DFT results

TiPdAlAs (Pmn21) by r²SCAN → computed bandgap energy 0.00 eV
K3MnCo2F9 (potassium manganese cobalt fluoride) (P6_3/mmc) by PBE+U → maximum spin magnetic moment on a single atom 4.690 μ_B
ordered CdSe0.5Te0.5 (P3m1) by RPBE → atomic volume 34.6 Å³ per atom
BaPbZr2O6 (barium lead zirconium oxide) (Pmm2) by vdW-DF (remark: doubtful) → electron effective mass 0.68 m_0